First-principles data

Task: estimate the r2SCAN meta-GGA result for Co1 Fe1 Ga1 Ti1 (F-43m) (remark: doubtful: the gap is so narrow that the bands may be crossed or inverted).
Answer: calculated band gap Eg 0.09 eV

Task: estimate the HSE03 result for a (11-20) film of LaIrZn (about 11 Å thick, with Pt for the outermost Ir).
Answer: calculated band gap Eg 0.00 eV

Q: What does r2SCAN meta-GGA give for the (110) surface of LiMoOsAl (F-43m) (8.5 Å film)?
A: The calculated band gap Eg is 0.00 eV.

Task: estimate the HSE06 hybrid DFT result for a (010)-oriented slab of Hf4 O1 (thickness ~14 Å, Sn replacing the outermost Hf atoms).
Answer: calculated band gap Eg 0.00 eV

Q: What does N12-SX give for the ordered Cs0.5Na2.5Bi(11-20) surface (P3m1) (10.9 Å slab)?
A: The calculated band gap Eg is 0.43 eV.

Task: estimate the r2SCAN+D3(BJ)-ATM result for the Ag3 Au1 S2(010) surface (Ibam) (12.7 Å slab).
Answer: calculated band gap Eg 1.63 eV

Q: What does HISS give for the (100) surface of PtNi6Zn2 (C2/m) (3.8 Å film)?
A: The calculated band gap Eg is 0.00 eV.

Task: estimate the HSE06 hybrid DFT result for a (010)-oriented slab of Ca1 Te3 Y2 (thickness ~9 Å, Sr replacing the outermost Ca atoms).
Answer: calculated band gap Eg 0.00 eV

Q: What does HSE06 hybrid DFT give for the Sn2 Te5(010) surface (C2/m) (4.3 Å slab)?
A: The calculated band gap Eg is 1.61 eV.

Q: What does HSE06 hybrid DFT give for Al2 Cr1 (I41/amd)?
A: The calculated band gap Eg is 0.00 eV.

Q: What does HSE06 hybrid DFT give for a (100)-oriented slab of Cu3 Pd1 (thickness ~7 Å, Cd replacing the outermost Cu atoms)?
A: The calculated band gap Eg is 0.00 eV.

Q: What does LDA (VWN)+SOC give for a sheet of Lu2SnCl2 (P-3m1) (1 layer)?
A: The calculated band gap Eg is 0.00 eV.

Q: What does DFT (PBEsol) give for the (110) surface of Sc3Ir2Zn (P4/mmm) (4.5 Å film)?
A: The calculated band gap Eg is 0.00 eV.

Task: estimate the vdW-DF3-opt2 result for Au2SiTe4 (I-42m).
Answer: calculated band gap Eg 0.00 eV

Q: What does HSE06 hybrid DFT give for CdHfO3 (Pnma)?
A: The calculated band gap Eg is 4.02 eV.

Task: estimate the r2SCAN meta-GGA result for Al5 Cu2 Ni1 Pt2 (Amm2).
Answer: calculated band gap Eg 0.00 eV

Q: What does mTASK give for orthorhombic TlO4Cl?
A: The calculated band gap Eg is 7.67 eV.

Q: What does TM give for the Ir1 Ru2 Si3(110) surface (P4/mmm) (10.4 Å slab)?
A: The calculated band gap Eg is 0.00 eV.

Q: What does HSE06 hybrid DFT give for the cadmium(II) selenide(001) surface (P42/mnm) (8.6 Å slab)?
A: The calculated band gap Eg is 2.38 eV.
Measurements on bulk CdSe (phase not stated) find a band gap of 1.7 eV (bulk macrocrystals).

Task: estimate the r2SCAN+rVV10 result for the Cr1 O4 Pd1(110) surface (I41md) (4.5 Å slab).
Answer: calculated band gap Eg 0.94 eV

Q: What does optB86b-vdW give for a (110) film of MgYPt2 (about 7 Å thick, with Cd for the outermost Mg)?
A: The calculated band gap Eg is 0.00 eV.

Q: What does HSE12 give for Al1 As1 In1 Sb1 (Pmn21)?
A: The calculated band gap Eg is 1.33 eV.

Q: What does HSE06 hybrid DFT give for a (100)-oriented slab of Be1 C1 N2 (≈9-Å-thick layer with the outermost C substituted by Si, indices in the ordered crystal's lattice basis)?
A: The calculated band gap Eg is 1.30 eV.

Task: estimate the TASK result for the moly disilicide(001) surface (Pnma) (4.2 Å slab).
Answer: calculated band gap Eg 0.00 eV

Q: What does DFT-LDA give for F6 Pb1 Zn1 (R-3)?
A: The calculated band gap Eg is 2.03 eV.

Q: What does TPSS give for the ordered Si0.5Ge0.25Sn0.25(100) surface (Ama2) (film thickness: 10.0 Å, termination: H)?
A: The calculated band gap Eg is 0.86 eV.

Task: estimate the HISS result for the K1 Na2 Sb1(110) surface (Fm-3m) (5.4 Å slab).
Answer: calculated band gap Eg 0.91 eV
When bulk K1 Na2 Sb1 (Fm-3m) is measured, the band gap is 1.0 eV.

Q: What does HSE06 hybrid DFT give for the Ba1 Rh1 Zn2(11-20) surface (R3m) (6.5 Å slab)?
A: The calculated band gap Eg is 0.00 eV.

Task: estimate the HSE06 hybrid DFT result for the (001) surface of Cs2PdH2 (Pnnm) (13.6 Å film).
Answer: calculated band gap Eg 2.24 eV

Q: What does HSE12s give for the Br1 Cs1 O4(001) surface (I41/amd) (14.8 Å slab)?
A: The calculated band gap Eg is 6.30 eV.

Q: What does HSE06 hybrid DFT give for the In1 Mg1 Ni1(100) surface (Pnma) (4.3 Å slab)?
A: The calculated band gap Eg is 0.00 eV.

Task: estimate the r2SCAN meta-GGA result for Ta2Nb2CN (P3m1).
Answer: calculated band gap Eg 0.00 eV